DFT results

compound	space group	case	functional	calculated band gap [eV]
La2S2BrI	Pmm2	-	LDA	2.68
Br3CaIK2	Cm	+1% uniaxial strain parallel to [010]	r2SCAN	4.25